Calculated properties

formula & space group & theory & theoretical abs(E$_{g}$(G0W0+SOC) − 0.95 eV) [eV] \\
\hline
AgSiAs & R3m & derived from G₀W₀@r2SCAN (with r2SCAN's spin-orbit coupling added) & 0.34 \\